Computed values

An In atom (neighbours O at 2.07, 2.09, 2.11, 2.15 and 2.34 Å; nearest metal Ga at 3.10 Å; 6.45 Å from the defect) at an O vacancy holding one H (charge 0; as H on metal; the missing O was bonded to 1 In and 2 Ga; nearest metals Ga at 1.9 Å, Ga at 1.9 Å, Zn at 3.0 Å, Ga at 3.1 Å and Ga at 3.2 Å) in a-In–Ga–Zn–O with cation ratio In:Ga:Zn = 1:2:1 was studied in r2SCAN (remark: a learned potential made the glass; this form is never the stable one in HSE06), where its site-projected s spin magnetisation (PAW sphere) equals 0.007 electrons, its α minus β p-electron population in the atom's PAW sphere equals 0.007 electrons and its d-orbital spin population in the atom's PAW sphere equals 0.007 electrons.
Within harmonic transition-state theory on rev-vdW-DF2, the reaction N2H4* + O* → NH2NH* + OH* on Ru(0001) (remark: this method missed its lab check on barriers) is found to have a log10 of the forward rate coefficient in s⁻¹ per surface site at 200 °C, for unit coverages of the reactants of 7.9, a log10 of the forward rate coefficient in s⁻¹ per surface site at 300 °C, for unit coverages of the reactants of 8.7, a log10 of the forward rate coefficient in s⁻¹ per surface site at 400 °C, for unit coverages of the reactants of 9.3 and a log10 of the backward rate constant in site⁻¹ s⁻¹ at 300 °C and unit coverages of 8.4.
Within r2SCAN with a full core hole, an O atom (neighbours Zn at 2.04 Å (which has 4 O), In at 2.08 Å (5 O), In at 2.14 Å (5 O), In at 2.16 Å (6 O)) in reduced-density amorphous InGaZnO4 (ρ = 5.24 g cm⁻³) (defect-free, melt-quenched sample 4, broadened by 1 eV, energy scale aligned to the experimental peak of ZnO) (remark: not checked against measurements; a learned potential made the glass) is found to have a σ_peak (O K-edge absorption, 1st of 2 peaks) of 1.02 Mb and an O K-edge XAS peak cross-section (peak 2 of 2) of 0.87 Mb.
Within r2SCAN-D4/SMD//B3LYP-D4 with no outer waters, the aqueous conversion of [NbOF3(OH)(H2O)]⁻ (distorted octahedral, singlet) to [NbOF3(OH)]⁻ (square pyramidal, singlet) (balanced by liquid water) (remark: not checked against measurements) is found to have a standard Gibbs energy change at 25 °C of 8.6 kJ mol⁻¹.